Simulation summary

According to r2SCAN+rVV10, an O atom (in ClMoO; bonded to Mo, and to Ru of the surface) of reacted MoOCl4 (split into ClMoO (on Ru) and 3 × Cl (on Ru)) on bare Ru(0001) (coverage 0.99 per nm²) (remark: other products may be lower) has a bond length O-Mo of 1.78 Å, a bond length O-Ru (to the surface) of 2.07 Å and a height above the adsorbate-free surface's top heavy atom of 2.1 Å.
At the r2SCAN+rVV10 level, an O atom (in Cl3MoO; bonded to Mo) of the adsorbed product of the step MoOCl4 → MoOCl3* + Cl* on bare Al(111) surface (areal coverage of 0.91 per square nanometer) (remark: the product may have lower forms) shows a bond length O-Mo of 1.67 Å and a height above the adsorbate-free surface's top heavy atom of 3.2 Å.
According to r2SCAN+rVV10, an O atom (in ClMoO2; bonded to Mo; accepting an H bond from O; one of 2 alike) of the adsorbed product of the step O-H* + MoO2Cl2 → O-MoO2Cl* + HCl on amorphous InGaZnO<sub>4</sub> bearing 6.9 OH groups per square nanometer (areal coverage of 0.86 per square nanometer) (remark: one small patch, and a learned potential made the glass; the surface is metastable, as it has a lower form; the product may have lower forms) has a bond length O-Mo of 1.71 Å, a hydrogen-bond length from H to its acceptor (accepted from O) of 1.78 Å and a height above the adsorbate-free surface's top heavy atom of 0.5 Å.
At the r2SCAN+rVV10 level, an O atom (in ClMoO2; bonded to Mo, and to Ti of the surface) of reacted MoO2Cl2 (split into ClMoO2 (on Si and Ti) and Cl (on Ti)) on pristine (001) facet of C54-type TiSi<sub>2</sub> (areal coverage of 0.64 per square nanometer) (remark: the thin slab distorts; the surface is metastable, as it has a lower form; other products may be lower) shows a bond length O-Mo of 1.85 Å, a bond length O-Ti (to the surface) of 1.90 Å and a height above the adsorbate-free surface's top heavy atom of 2.0 Å.
According to r2SCAN+rVV10, an O atom (bonded to Mo) of intact adsorbed MoO2Cl2 on bare Ir(111) surface (areal coverage of 0.98 per square nanometer) (remark: partly dissociated, with a bond stretched by over 18%; at best metastable, as a reacted form is lower) has a bond length O-Mo of 1.68 Å and a height above the adsorbate-free surface's top heavy atom of 3.5 Å.
According to r2SCAN+rVV10, an O atom (in Cl2MoO; bonded to Mo) of reacted MoO2Cl2 (split into Cl2MoO (on N) and O (on Si)) on NH<sub>2</sub>/H-terminated Si(100)-(2×1) (one of each per dimer, all NH<sub>2</sub> on the same side of the dimer row) (areal coverage of 0.85 per square nanometer) (remark: other products may be lower) has a bond length O-Mo of 1.65 Å and a height above the adsorbate-free surface's top heavy atom of 2.0 Å.
According to r2SCAN+rVV10, an O atom (in Cl3MoO; bonded to Mo, and to Cu of the surface) of reacted MoOCl4 (split into Cl3MoO (on Cu) and Cl (on Cu)) on bare Cu(111) surface (areal coverage of 1.14 per square nanometer) (remark: other products may be lower) has a bond length O-Mo of 1.70 Å, a bond length O-Cu (to the surface) of 2.10 Å and a height above the adsorbate-free surface's top heavy atom of 2.1 Å.
According to r2SCAN+rVV10, an O atom (in ClMoO2; bonded to Mo; accepting 2 H bonds from N; one of 2 alike) of the adsorbed product of the step N-H* + MoO2Cl2 → N-MoO2Cl* + HCl on (111)-oriented TiN with one NH on every N site of the next growth layer (areal coverage of 1.08 per square nanometer) (remark: an idealized termination; the product may have lower forms) has a bond length O-Mo of 1.71 Å, a shortest hydrogen-bond length from H to its acceptor (accepted from N) of 2.19 Å and a height above the adsorbate-free surface's top heavy atom of 2.5 Å.
According to r2SCAN+rVV10, an O atom (in Cl2H2MoNO; bonded to Mo) of the adsorbed product of the step O-MoOCl3* + NH3 → O-MoOCl2(NH2)* + HCl (earlier: MoOCl4 binds at O-H and loses Cl as HCl) on α-cristobalite SiO2(101) with 4.9 single silanols per nm² (coverage 0.61 per nm²) (remark: the product may have lower forms) has a bond length O-Mo of 1.65 Å and a height above the adsorbate-free surface's top heavy atom of 2.8 Å.
According to r2SCAN+rVV10, an O atom (in MoO2; bonded to Mo) of the adsorbed product of the step MoO2Cl* → MoO2* + Cl* (earlier: MoO2Cl2 dissociates at its bond to Cl) on bare Rh(111) (coverage 1.01 per nm²) (remark: the product may have lower forms) has a bond length O-Mo of 1.70 Å and a height above the adsorbate-free surface's top heavy atom of 3.4 Å.
According to r2SCAN+rVV10, an O atom (in ClMoO2; bonded to Mo, and to 3 Mo of the surface; one of 2 alike) of reacted MoO2Cl2 (split into ClMo (on Mo), 2 × O (on Mo) and Cl (on Mo)) on bare Mo(110) surface (areal coverage of 0.89 per square nanometer) (remark: other products may be lower) has a bond length O-Mo of 2.21 Å, a shortest bond length O-Mo (to the surface) of 2.08 Å, a longest bond length O-Mo (to the surface) of 2.13 Å and a height above the adsorbate-free surface's top heavy atom of 1.4 Å.
According to r2SCAN+rVV10, a surface O atom (bonded to Mo of the adsorbate; accepting an H bond from O; 1.4 Å above the adsorbate-free surface's top heavy atom) beside the adsorbed product of the step O-H* + MoF6 → O-MoF5* + HF on hydroxylated monoclinic HfO2(-111), with 2.3 terminal OH and 2.3 bridging OH per nm² (coverage 0.76 per nm²) (remark: the product may have lower forms) has a bond length O-Mo (to the adsorbate) of 1.67 Å and a hydrogen-bond length from H to its acceptor (accepted from O) of 1.96 Å.
According to r2SCAN+rVV10, an O atom (in ClMoO2; bonded to Mo) of reacted MoO2Cl2 (split into ClMoO2 (on F, O and Zn) and Cl (on Zn)) on fluorinated wurtzite ZnO(10-10), with 11.9 F per nm² (areal coverage of 0.75 per square nanometer) (remark: the surface is metastable, as it has a lower form; other products may be lower) has a bond length O-Mo of 1.67 Å and a height above the adsorbate-free surface's top heavy atom of 1.2 Å.
At the r2SCAN+rVV10 level, an O atom (in ClMoO2; bonded to Mo) of the adsorbed product of the step MoO2Cl2 → MoO2Cl* + Cl* on pristine p(2×2)-reconstructed Ge(100) with buckled dimers (areal coverage of 0.78 per square nanometer) (remark: the product may have lower forms) shows a bond length O-Mo of 1.68 Å and a height above the adsorbate-free surface's top heavy atom of 0.7 Å.
According to r2SCAN+rVV10, an O atom (in ClMoO2; bonded to Mo, and to Ga of the surface; accepting an H bond from O) of the adsorbed product of the step O-H* + MoO2Cl2 → O-MoO2Cl* + HCl on hydroxylated (010) surface of β-Ga<sub>2</sub>O<sub>3</sub> with OH densities of 5.8 nm⁻² (terminal) and 5.8 nm⁻² (bridging) (areal coverage of 0.73 per square nanometer) (remark: the product may have lower forms) has a bond length O-Mo of 1.74 Å, a bond length O-Ga (to the surface) of 2.22 Å, a hydrogen-bond length from H to its acceptor (accepted from O) of 2.11 Å and a height above the adsorbate-free surface's top heavy atom of -0.3 Å.
According to r2SCAN+rVV10, an O atom (in Cl3MoO; bonded to Mo, and to Ti of the surface) of reacted MoOCl4 (split into Cl3MoO (on O and Ti) and Cl (on Ti)) on bare anatase TiO2(101) (coverage 0.86 per nm²) (remark: other products may be lower) has a bond length O-Mo of 1.70 Å, a bond length O-Ti (to the surface) of 2.36 Å and a height above the adsorbate-free surface's top heavy atom of 1.4 Å.
According to r2SCAN+rVV10, an O atom (in ClMoO2; bonded to Mo; one of 2 alike) of the adsorbed product of the step Si-H* + MoO2Cl2 → Si-MoO2Cl* + HCl on fully H-covered 4H-SiC(0001) (one adatom on each surface Si site) (areal coverage of 1.02 per square nanometer) (remark: the product may have lower forms) has a bond length O-Mo of 1.68 Å and a height above the adsorbate-free surface's top heavy atom of 3.1 Å.
At the r2SCAN+rVV10 level, an O atom (in ClMoO2; bonded to Mo, and to In of the surface; one of 2 alike) of reacted MoO2Cl2 (split into ClMoO2 (on In and O) and Cl (on In)) on (111)-oriented bixbyite In<sub>2</sub>O<sub>3</sub> with a bare surface (areal coverage of 0.56 per square nanometer) (remark: other products may be lower) shows a bond length O-Mo of 1.74 Å, a bond length O-In (to the surface) of 2.31 Å and a height above the adsorbate-free surface's top heavy atom of 0.9 Å.